Simulation summary

Boltzmann transport in two models of scattering (r²SCAN's bands fitted to HSE06's, with spin-orbit coupling) predicts that ZrIBr in Cm (temperature: 900, bands: hse06, doping: 19) has a two-signed Seebeck coefficient at 900 K of 219 μV/K.